Computed values

When the model's 11 Si atoms bonded to three C and one O in the 4H-SiC in a stack of SiO2 on the polar faces of 4H-SiC (model 4) is calculated with PBEsol on HSE06 geometries (remark: atoms' shifts narrowly missed their lab check; one small model of the interface; the frozen core made Si's shifts 12% too large in test molecules), the mean initial-state Si 2p binding-energy shift (relative to the mean line inside the 4H-SiC) is 0.27 eV, the lowest initial-state Si 2p binding-energy shift (relative to the mean line inside the 4H-SiC) is 0.15 eV and the highest initial-state Si 2p binding-energy shift (relative to the mean line inside the 4H-SiC) is 0.42 eV.